We ran r2SCAN meta-GGA on the copper aluminum phosphide Cu5AlP (P4/mmm, tetragonal) and found that its maximum ρλ over the transport axes is 10.6 ×10⁻¹⁶ Ω m².